Calculated properties

The reaction O-[C3H9Si]* + Si(OH)(OtBu)3 → O-Si(OtBu)3* + [C3H9Si]OH (Si(OH)(OtBu)3 = tris(tert-butoxy)(hydroxy)silane) at a full inhibitor layer of (dimethylamino)trimethylsilane (bound by SiMe3(NMe2) + H* → SiC3H9* + C2H7N; 2.8 per nm²), less one molecule per cell, on amorphous SiO2 surface with an OH density of 4.1 nm⁻² (A = 1.45 nm², P = 10 Pa) was studied in transition-state theory on rev-vdW-DF2//r2SCAN+rVV10 (remark: not checked against measurements; a higher saddle may lie on the way; one patch of a glass that a learned potential made; the slab has a lower form; with estimated vibrations), where its log10 of net reaction events per site per second at 150 °C, disregarding competing reactions equals -35.1, its log10 of net reaction events per site per second at 250 °C, disregarding competing reactions equals -29.1 and its log10 of net reaction events per site per second at 350 °C, disregarding competing reactions equals -25.0.
The reaction Hf(NMe2)4 → HfC8H24N4(H)* (in which the surface's O-H bond parts, with what it took from the surface in brackets; Hf(NMe2)4 = tetrakis(dimethylamido)hafnium) at a full inhibitor layer of imidazole (bound by imidazole + OH* → C3H3N2* + H2O; 3.3 per nm²), less one molecule per cell, on amorphous HfO2 surface with an OH density of 6.7 nm⁻² (A = 1.19 nm², P = 10 Pa) was studied in transition-state theory on optB88-vdW//r2SCAN+rVV10 (remark: not checked against measurements; from a constrained structure, not a true saddle; one patch of a glass that a learned potential made; the product can fall back, so it assumes a further step that takes 1 s; with estimated vibrations), where its log10 of net reaction events per site per second at 150 °C, disregarding competing reactions equals 3.3, its log10 of net reaction events per site per second at 250 °C, disregarding competing reactions equals 0.3 and its log10 of net reaction events per site per second at 350 °C, disregarding competing reactions equals -3.1.